Simulation summary

compound & case & theory & remark & initial-state gallium 1s core-electron binding energy minus its mean value in the film without defects [eV] & initial-state contribution to the Ga 1s binding energy shift, referenced to the same atom with no defect present [eV] \\
\hline
melt-quenched amorphous InGaZnO4 (quench rate 270 K/ps) & Ga atom (bonded to 5 O; to 4 O without the defect; 2.95 Å from the defect) at interstitial H (charge -1; as a hydroxyl; nearest metals Zn at 2.6 Å, In at 2.7 Å, In at 2.7 Å, In at 2.7 Å and In at 2.9 Å) & DFT (r2SCAN) & not checked against measurements; a learned potential made the glass; it may ionize in a larger cell; metals trap two of the electrons, and in HSE06 such forms are almost never as stable as charge +1; without the cell's charged background, about 0.2 eV higher per unit of positive charge; with the core hole its sign may differ & -0.22 & -0.11 \\